* single-layer WS$_2$ nanosheet, one impact of a neutral 25 eV H atom, impacting along the normal, in-plane distances 0.49 Å from the uppermost S and 1.42 Å from W 1.6 Å below the top, at 0 K: r2SCAN molecular dynamics (remark: not checked against measurements; the pseudopotentials make the closest collision's repulsion too low; one trajectory, not a mean) kinetic energy of the reflected hydrogen atom 14.15 eV, scattered H energy normalized to its incident energy 56.6 %, H reflection angle (from the surface normal) 61 °, lab-frame scattering angle of reflected H w.r.t. its incident direction 119 °